Calculated properties

Q: What does revPBE+D3(BJ) give for C2GeSi (P-4m2)?
A: The hole conductivity effective mass (directional harmonic mean) is 0.427 m_0.

Q: What does DFT (PBEsol) give for HfPtSi (F-43m) (+1.2% biaxial strain in the (001) plane)?
A: The hole conductivity effective mass (directional harmonic mean) is 0.411 m_0, the Voigt–Reuss–Hill shear modulus is 69.19 GPa, the aggregate Young's modulus Y (VRH) is 182.3 GPa, the E_strained − E_unstrained is 3.599 meV atom⁻¹ and the average of the two in-plane principal stresses (tension taken as positive) is 2.657 GPa.

Task: estimate the DFT (LDA) result for cubic BaF2 (Fm-3m).
Answer: hole conductivity effective mass (directional harmonic mean) 3.485 m_0

Task: estimate the DFT (PBEsol) result for OsAl2 (I4/mmm) (remark: doubtful: the gap is so narrow that the bands may be inverted).
Answer: hole conductivity effective mass (directional harmonic mean) 0.231 m_0